Calculated properties

crystal, symmetry, case, functional, result, measured
ScZn2, #141, -, DFT-PBE, lattice constant a 4.245 Å; density 5.598 g/cm³; mean distance to the nearest neighbour 2.775 Å, -
MgCuZn4O6, #156, (0001) plane strained biaxially by -3%, DFT-PBE, lattice constant a 3.181 Å; lattice constant c 16.26 Å; density 5.190 g/cm³; mean distance to the nearest neighbour 1.970 Å; shortest distance from O to its first shell of neighbours 1.949 Å; longest distance from O to its first shell of neighbours 2.014 Å, -
Al3B5As8, Cm, +2% biaxial strain in the (010) plane, DFT-r2SCAN, lattice constant a 12.97 Å; lattice constant b 3.545 Å; lattice constant c 12.47 Å; density 4.257 g/cm³; mean distance to the nearest neighbour 2.091 Å; shortest distance from Al to its first shell of neighbours 2.193 Å, -
InGa2N3, #8, -, DFT-PBE, lattice constant a 12.33 Å; lattice constant b 3.324 Å; lattice constant c 7.921 Å; density 6.275 g/cm³; mean distance to the nearest neighbour 1.999 Å; β of the conventional cell 105.0 °, -
Ruddlesden-Popper Sr2TiO4, I4/mmm, at 6 GPa, DFT-r2SCAN, lattice constant a 3.844 Å; lattice constant c 12.45 Å; density 5.184 g/cm³; mean distance to the nearest neighbour 2.083 Å; shortest distance from O to its first shell of neighbours 1.922 Å; longest distance from O to its first shell of neighbours 1.981 Å, "Sr2TiO4 (I4/mmm) at ambient pressure: density 4.7 g/cm³; Sr2TiO4 (K2NiF4 type, I4/mmm) at ambient pressure: a = 3.88, c = 12.6 Å (X-ray diffraction)"
B1 sodium iodide, -, -, DFT-PBEsol, lattice constant a 6.405 Å; density 3.789 g/cm³; mean distance to the nearest neighbour 3.203 Å, "a = 6.46 Å (rock-salt (B1), 298 K), density 3.67 g/cm³ (undoped)"
GaBSb2, #115, 4 GPa, DFT-PBE, lattice constant a 3.938 Å; lattice constant c 5.774 Å; density 6.009 g/cm³; mean distance to the nearest neighbour 2.386 Å; mean distance from the B site to its 4 nearest neighbours 2.325 Å, -
Ga5Al2P2As5, #160, +1.5% uniaxial deformation along [1-100], DFT-PBE, lattice constant a 4.053 Å; lattice constant c 68.64 Å; density 4.322 g/cm³; mean distance to the nearest neighbour 2.444 Å; shortest distance from Al to its first shell of neighbours 2.433 Å; longest distance from Al to its first shell of neighbours 2.482 Å, -
NbWMo2S8, P3m1, +1.5% uniaxial strain along [1-100], PBE+D3(BJ), lattice constant a 3.220 Å; lattice constant c 23.97 Å; density 5.649 g/cm³; mean distance to the nearest neighbour 2.417 Å; shortest distance from Nb to its first shell of neighbours 2.441 Å; longest distance from Nb to its first shell of neighbours 2.452 Å, -
MgSn5O6, #99, (001) plane strained biaxially by -1.5%, r2SCAN+D3(BJ), lattice constant a 3.763 Å; lattice constant c 14.43 Å; density 5.804 g/cm³; mean distance to the nearest neighbour 2.138 Å; shortest distance from Mg to its first shell of neighbours 1.946 Å; longest distance from Mg to its first shell of neighbours 1.946 Å, -
MoSSe, #186, (0001) plane strained biaxially by +2.4%, PBE+D3(BJ), lattice constant a 3.287 Å; lattice constant c 12.25 Å; density 5.996 g/cm³; mean distance to the nearest neighbour 2.461 Å; shortest distance from Se to its first shell of neighbours 2.538 Å; longest distance from Se to its first shell of neighbours 2.538 Å, -
Gd2Au2GaP, P-6m2, at 8 GPa, DFT-PBEsol, lattice constant a 4.270 Å; lattice constant c 7.221 Å; density 11.79 g/cm³; mean distance to the nearest neighbour 2.657 Å; shortest distance from Ga to its first shell of neighbours 2.465 Å; longest distance from Ga to its first shell of neighbours 2.465 Å, -
W3MoO12, #75, (001) plane strained biaxially by -1%, DFT-PBEsol, lattice constant a 5.187 Å; lattice constant c 7.907 Å; density 6.551 g/cm³; mean distance to the nearest neighbour 1.824 Å; shortest distance from W to its first shell of neighbours 1.751 Å; longest distance from W to its first shell of neighbours 1.900 Å, -
ZnPbO2, #99, 3 GPa, DFT-PBEsol, lattice constant a 3.958 Å; lattice constant c 3.756 Å; density 8.595 g/cm³; mean distance to the nearest neighbour 2.092 Å, -
CuNi3Sn2Bi, #8, +2% uniaxial deformation along [001], DFT-PBEsol, lattice constant a 11.80 Å; lattice constant b 3.966 Å; lattice constant c 5.329 Å; density 9.649 g/cm³; mean distance to the nearest neighbour 2.531 Å; shortest distance from Bi to its first shell of neighbours 2.571 Å, -
VWO5, I4mm, at 9 GPa, DFT-PBE, lattice constant a 5.082 Å; lattice constant c 8.531 Å; density 4.744 g/cm³; mean distance to the nearest neighbour 1.789 Å; mean distance from the V site to its 5 nearest neighbours 1.797 Å, -